First-principles data

formula & symmetry & case & functional & remark & work function φ [eV] \\
\hline
orthorhombic Sc5Si2Te2 & Cmce & (100) face, d_slab = 14.2 Å & PBEsol & - & 3.82 \\
hexagonal AgAuSr & P-6m2 & (11-20) face, d_slab = 9.4 Å & HSE06 & - & 3.27 \\
tetragonal Zn4Pt2Sr & P42/mnm & (001) face, d_slab = 10.3 Å & HISS & doubtful & 3.77 \\
monoclinic Mo3W2Nb2 & C2/m & (100) face, d_slab = 9.9 Å & r²SCAN+SOC & - & 3.91 \\
hexagonal PdCrP & P-62m & (10-10) face, d_slab = 21.9 Å & HISS & - & 4.43 \\
tetragonal NbTi2Mg & P4/mmm & (110) face, d_slab = 4.7 Å & optB88-vdW & - & 4.06 \\
tetragonal GaSc5Te4 & I4/m & (100) face, d_slab = 9.1 Å & mBEEF & - & 3.41 \\
tetragonal NbTa4Ge3 & I4/mcm & (100) face, d_slab = 10.1 Å & HISS & - & 4.46 \\
tetragonal RuZr5 & P4/mmm & (110) face, d_slab = 4.6 Å & PBEsol & - & 3.94 \\
tetragonal Nb2TaC3 & P4/nmm & (100) face, d_slab = 4.7 Å & HSE06 & - & 4.02 \\
tetragonal Au4Nb & I4/mmm & (001) face, d_slab = 10.2 Å & HSEsol & doubtful & 5.14 \\
SrPdSi3 & I4mm & (100) surface, 4.3 Å film & r2SCAN & - & 3.84 \\
tetragonal RuNb5 & P4/mmm & (110) face, d_slab = 6.8 Å & r2SCAN & - & 4.48 \\
orthorhombic CaBa5 & Amm2 & (010) face, d_slab = 4.3 Å & HSE06 & - & 2.30 \\
AlAg & - & (100) surface slab, film thickness ~9 Å, {110}-oriented with respect to the parent cubic axes, In in place of the outermost Al & LDA & - & 4.18 \\
Pt2Pd7 & P-62m & (10-10) surface, 19.7 Å film & vdW-DF-cx & - & 5.49 \\
hexagonal NiTiSi & P-62m & (10-10) face, d_slab = 20.9 Å & HSE06 & - & 3.52 \\
tetragonal Ag5La4Ca & P4/mmm & (110) face, d_slab = 5.2 Å & HSE06 & - & 2.74 \\
monoclinic FeTlS2 & C2/m & (100) face, d_slab = 10.1 Å & mBEEF & not the ground state; doubtful & 4.25 \\
hexagonal Ga3RhCa3Ge2 & P-62m & (10-10) face, d_slab = 5.9 Å & optB88-vdW & - & 2.96 \\
monoclinic Al7Ga5 & C2/m & (100) face, d_slab = 19.7 Å & r²SCAN+D4+SOC & - & 4.26 \\
tetragonal AgAuSc & I4mm & (110) face, d_slab = 5.0 Å & r²SCAN+SOC & - & 3.91 \\
orthorhombic Zn2ZrSc & Cmcm & (010) face, d_slab = 9.3 Å & r2SCAN & - & 3.96 \\
tetragonal Sn2Ti2Sc2N & I4/mmm & (001) face, d_slab = 7.4 Å & WC & - & 3.41 \\